Compound, Space group, System, Functional, Magnetic moment per atom [μB/atom]
CuAl2-type diiron boride, -, "(101) surface plane, 6.4 Å film", optB86b-vdW, 1.3
rhombohedral MnIr₃Si₄, R3, -, r²SCAN, 0.3
TiNbO₄, -, "slab model of the (100) surface, about 10 Å thick ({110} on the underlying tetragonal axes), with Se for the outermost O", r²SCAN, 0.1
tetragonal MnAu₄, I4/m, "(110) surface plane, 13.6 Å film", LDA, 0.8
monoclinic CoNi₄Cu, Cm, -, rSCAN, 0.8
B2 FeCo, -, "(110) surface plane, 9.9 Å film", PBEsol, 2.2
tetragonal Fe₂CoNi, P4/mmm, -, r²SCAN, 2.1
trigonal PdNi, P-3m1, "(10-10) surface plane, 4.6 Å film", LDA, 0.5
D019 Fe₃Ga, -, -, PBE, 1.6
MnZnS₂, -, "slab model of the (110) surface, about 7 Å thick ({100} on the underlying cubic axes)", LDA, 1.1
Fe (iron), -, "slab model of the (110) surface, about 10 Å thick", PBEsol, 2.4
trigonal CoPdNi, P3m1, "(11-20) surface plane, 5.2 Å film", RPBE, 1.0